formula, case, method, remark, C 1s core-electron binding energy (CEBE) from the adsorbate-free substrate's vacuum level on a scale anchored to one measured line [eV]
amorphous SiO2 with a surface Si-CH3 density of 4.1 nm⁻², "C atom (in a molecule with no bond to the surface; bonded to 2 C and S) of intact adsorbed PhSH, coverage 0.69 per nm²", PBEsol ΔSCF on r2SCAN+rVV10 geometries, "its lab check passed, but had no case like this; one small patch, and a learned potential made the glass", 290.15